{"compound": "β-silicon nitride", "system": "gold interstitial (Auᵢ), energetically preferred configuration in each charge state", "method": "r²SCAN", "remark": "the supercell may bias an open shell's anisotropy; not checked against measurements", "slope of the formation energy with tensile biaxial strain in the (001) plane (charge 0) [meV/%]": -185, "slope of the formation energy with tensile strain under uniaxial stress along [100] (charge 0) [meV/%]": -53}
{"compound": "anatase titanium dioxide", "system": "magnesium-for-titanium substitution next to a nitrogen-for-oxygen substitution (MgTi–NO), energetically preferred configuration in each charge state", "method": "DD-r2SCAN", "remark": "the supercell may bias an open shell's anisotropy; not checked against measurements", "slope of the formation energy with tensile biaxial strain in the (001) plane (charge 0) [meV/%]": -139, "slope of the formation energy with tensile strain under uniaxial stress along [100] (charge 0, minimum over orientations) [meV/%]": -117, "slope of the formation energy with tensile strain under uniaxial stress along [100] (charge 0, maximum over orientations) [meV/%]": 6}
{"compound": "theta-alumina", "system": "aluminum vacancy defect (VAl), energetically preferred configuration in each charge state", "method": "r²SCAN", "remark": "the supercell may bias an open shell's anisotropy; not checked against measurements", "slope of the formation energy with tensile biaxial strain in the (001) plane (charge -2, Fermi level at the valence band top) [meV/%]": 201, "slope of the formation energy with tensile strain under uniaxial stress along [100] (charge -2, Fermi level at the valence band top) [meV/%]": -45}
{"compound": "monoclinic zirconia", "space_group": "P2₁/c, monoclinic", "system": "cobalt-for-zirconium substitution (CoZr), energetically preferred configuration in each charge state", "method": "HSE06", "remark": "the supercell may bias an open shell's anisotropy; not checked against measurements", "slope of the formation energy with tensile biaxial strain in the (001) plane (charge -2, Fermi level at the valence band top) [meV/%]": -82, "slope of the formation energy with tensile strain under uniaxial stress along [100] (charge -2, Fermi level at the valence band top) [meV/%]": -79}
{"compound": "baddeleyite-type hafnium oxide", "system": "cobalt interstitial (Coᵢ), energetically preferred configuration in each charge state", "method": "HSE06", "remark": "the supercell may bias an open shell's anisotropy; not checked against measurements", "slope of the formation energy with tensile biaxial strain in the (001) plane (charge +1, Fermi level at the valence band top) [meV/%]": -88, "slope of the formation energy with tensile strain under uniaxial stress along [100] (charge +1, Fermi level at the valence band top) [meV/%]": -26}
{"compound": "rutile GeO2", "space_group": "P42/mnm", "system": "Mo on Ge's site, in its lowest form at each charge", "method": "DD-r2SCAN", "remark": "the supercell may bias an open shell's anisotropy; not checked against measurements", "slope of the formation energy with tensile biaxial strain in the (001) plane (charge +1, Fermi level at the valence band top) [meV/%]": -61, "slope of the formation energy with tensile strain under uniaxial stress along [100] (charge +1, Fermi level at the valence band top) [meV/%]": -16}
{"compound": "IGZO", "space_group": "P2/m, monoclinic", "system": "zinc-on-gallium antisite next to a zinc-on-gallium antisite (ZnGa–ZnGa), cation-ordered structure, lowest-energy configuration for each charge state", "method": "DD-r2SCAN", "remark": "the supercell may bias an open shell's anisotropy; not checked against measurements", "slope of the formation energy with tensile biaxial strain in the (001) plane (charge +1, Fermi level at the valence band top) [meV/%]": -52, "slope of the formation energy with tensile strain under uniaxial stress along [100] (charge +1, Fermi level at the valence band top) [meV/%]": -4}
{"compound": "sinoite (disilicon dinitride oxide)", "system": "carbon-for-nitrogen substitution (CN), energetically preferred configuration in each charge state", "method": "HSE06", "remark": "the supercell may bias an open shell's anisotropy; not checked against measurements", "slope of the formation energy with tensile biaxial strain in the (001) plane (charge 0) [meV/%]": -57, "slope of the formation energy with tensile strain under uniaxial stress along [100] (charge 0) [meV/%]": -8}
{"compound": "beta-Ga2O3", "space_group": "C2/m", "system": "Mo on Ga's site, in its lowest form at each charge", "method": "HSE06", "remark": "the supercell may bias an open shell's anisotropy; not checked against measurements", "slope of the formation energy with tensile biaxial strain in the (001) plane (charge +1, Fermi level at the valence band top) [meV/%]": -75, "slope of the formation energy with tensile strain under uniaxial stress along [100] (charge +1, Fermi level at the valence band top) [meV/%]": -4}
{"compound": "cubic yttrium oxide", "system": "nitrogen-for-oxygen substitution (NO), energetically preferred configuration in each charge state", "method": "r²SCAN", "remark": "the supercell may bias an open shell's anisotropy; not checked against measurements", "slope of the formation energy with tensile biaxial strain in the (001) plane (charge +2, Fermi level at the valence band top, minimum over orientations) [meV/%]": -114, "slope of the formation energy with tensile biaxial strain in the (001) plane (charge +2, Fermi level at the valence band top, maximum over orientations) [meV/%]": 61, "slope of the formation energy with tensile strain under uniaxial stress along [110] (charge +2, Fermi level at the valence band top, minimum over orientations) [meV/%]": -54, "slope of the formation energy with tensile strain under uniaxial stress along [110] (charge +2, Fermi level at the valence band top, maximum over orientations) [meV/%]": 53}
{"compound": "low quartz (silica)", "system": "hydrogen interstitial next to a native oxygen interstitial (Hᵢ–Oᵢ), energetically preferred configuration in each charge state", "method": "HSE06", "remark": "the supercell may bias an open shell's anisotropy; not checked against measurements", "slope of the formation energy with tensile biaxial strain in the (001) plane (charge 0) [meV/%]": -98, "slope of the formation energy with tensile strain under uniaxial stress along [100] (charge 0, minimum over orientations) [meV/%]": -53, "slope of the formation energy with tensile strain under uniaxial stress along [100] (charge 0, maximum over orientations) [meV/%]": -39}
{"compound": "hexagonal lanthanum oxide", "system": "aluminum-for-lanthanum substitution (AlLa), energetically preferred configuration in each charge state", "method": "HSE06", "remark": "the supercell may bias an open shell's anisotropy; unreliable, as a carrier is only weakly bound; not checked against measurements", "slope of the formation energy with tensile biaxial strain in the (001) plane (charge -1, Fermi level at the valence band top) [meV/%]": 148, "slope of the formation energy with tensile strain under uniaxial stress along [100] (charge -1, Fermi level at the valence band top, minimum over orientations) [meV/%]": 13, "slope of the formation energy with tensile strain under uniaxial stress along [100] (charge -1, Fermi level at the valence band top, maximum over orientations) [meV/%]": 31}
{"compound": "HfZrO4", "space_group": "Pc", "system": "Ti on Hf's site, an ordered alloy, in its lowest form at each charge", "method": "DD-r2SCAN", "remark": "the supercell may bias an open shell's anisotropy; not checked against measurements", "slope of the formation energy with tensile biaxial strain in the (001) plane (charge -1, Fermi level at the valence band top) [meV/%]": 32, "slope of the formation energy with tensile strain under uniaxial stress along [100] (charge -1, Fermi level at the valence band top) [meV/%]": 35}
{"compound": "rutile SnO2", "space_group": "P42/mnm", "system": "Cu on Sn's site, in its lowest form at each charge", "method": "r²SCAN", "remark": "the supercell may bias an open shell's anisotropy; not checked against measurements", "slope of the formation energy with tensile biaxial strain in the (001) plane (charge -1, Fermi level at the valence band top) [meV/%]": 46, "slope of the formation energy with tensile strain under uniaxial stress along [100] (charge -1, Fermi level at the valence band top) [meV/%]": 9}
{"compound": "fluorite calcium fluoride", "system": "oxygen-for-fluorine substitution (OF), energetically preferred configuration in each charge state", "method": "DD-r2SCAN", "remark": "the supercell may bias an open shell's anisotropy; not checked against measurements", "slope of the formation energy with tensile biaxial strain in the (001) plane (charge 0, minimum over orientations) [meV/%]": -63, "slope of the formation energy with tensile biaxial strain in the (001) plane (charge 0, maximum over orientations) [meV/%]": 1, "slope of the formation energy with tensile strain under uniaxial stress along [110] (charge 0, minimum over orientations) [meV/%]": -18, "slope of the formation energy with tensile strain under uniaxial stress along [110] (charge 0, maximum over orientations) [meV/%]": 0}
{"compound": "zinc oxide", "system": "lithium-for-zinc substitution next to a zinc vacancy defect (LiZn–VZn), energetically preferred configuration in each charge state", "method": "HSE06", "remark": "the pair may not be bound; not checked against measurements", "slope of the formation energy with tensile biaxial strain in the (001) plane (charge -3, Fermi level at the valence band top) [meV/%]": -19, "slope of the formation energy with tensile strain under uniaxial stress along [100] (charge -3, Fermi level at the valence band top) [meV/%]": -5}
{"compound": "cuprous oxide", "space_group": "Pn-3m, cubic", "system": "nitrogen-for-oxygen substitution (NO), energetically preferred configuration in each charge state", "method": "DD-r2SCAN", "remark": "the supercell may bias an open shell's anisotropy; not checked against measurements", "slope of the formation energy with tensile biaxial strain in the (001) plane (charge 0, minimum over orientations) [meV/%]": -26, "slope of the formation energy with tensile biaxial strain in the (001) plane (charge 0, maximum over orientations) [meV/%]": 20, "slope of the formation energy with tensile strain under uniaxial stress along [110] (charge 0, minimum over orientations) [meV/%]": -7, "slope of the formation energy with tensile strain under uniaxial stress along [110] (charge 0, maximum over orientations) [meV/%]": 7}
{"compound": "bixbyite indium oxide", "space_group": "Ia-3, cubic", "system": "nitrogen-for-oxygen substitution next to a nitrogen-for-oxygen substitution (NO–NO), energetically preferred configuration in each charge state", "method": "DD-r2SCAN", "remark": "the supercell may bias an open shell's anisotropy; not checked against measurements", "slope of the formation energy with tensile biaxial strain in the (001) plane (charge +2, Fermi level at the valence band top, minimum over orientations) [meV/%]": -147, "slope of the formation energy with tensile biaxial strain in the (001) plane (charge +2, Fermi level at the valence band top, maximum over orientations) [meV/%]": 26, "slope of the formation energy with tensile strain under uniaxial stress along [110] (charge +2, Fermi level at the valence band top, minimum over orientations) [meV/%]": -51, "slope of the formation energy with tensile strain under uniaxial stress along [110] (charge +2, Fermi level at the valence band top, maximum over orientations) [meV/%]": 41}
{"compound": "hafnon (hafnium silicate)", "system": "oxygen vacancy defect next to a hydrogen interstitial (Vac(O)–Hᵢ), energetically preferred configuration in each charge state", "method": "r²SCAN", "remark": "the supercell may bias an open shell's anisotropy; not checked against measurements", "slope of the formation energy with tensile biaxial strain in the (001) plane (charge -2, Fermi level at the valence band top) [meV/%]": 38, "slope of the formation energy with tensile strain under uniaxial stress along [100] (charge -2, Fermi level at the valence band top, minimum over orientations) [meV/%]": -24, "slope of the formation energy with tensile strain under uniaxial stress along [100] (charge -2, Fermi level at the valence band top, maximum over orientations) [meV/%]": 60}